## FrTaBr6 in C2/c
r2SCAN+rVV10 shifted to the HSE06 gap results
refractive index at long wavelengths: 2.13
electronic permittivity: 4.53
refractive index at 589 nm: 2.29
birefringence at long wavelengths: 0.028
birefringence at 589 nm: 0.052
Abbe number: 7.3

## Ag2SiF7 in C2/c
r2SCAN+rVV10 shifted to the HSE06 gap results
refractive index at long wavelengths: 2.24
electronic permittivity: 5.00
refractive index at 589 nm: 1.42
birefringence at long wavelengths: 0.914
birefringence at 589 nm: 1.093
onset of direct absorption at 1 per μm: 1.34 eV

## KLiGeCl4 in P21/m
r2SCAN+rVV10 shifted to the HSE06 gap results
refractive index at long wavelengths: 1.81
electronic permittivity: 3.28
refractive index at 589 nm: 1.86
birefringence at long wavelengths: 0.082
birefringence at 589 nm: 0.106
Abbe number: 24

## trigonal MoCrAcO6 in P312, No. 149
r2SCAN+U shifted to the HSE06 gap results
refractive index at long wavelengths: 2.21
electronic permittivity: 4.88
refractive index at 589 nm: 2.33
birefringence at long wavelengths: 0.098
birefringence at 589 nm: 0.139
Abbe number: 10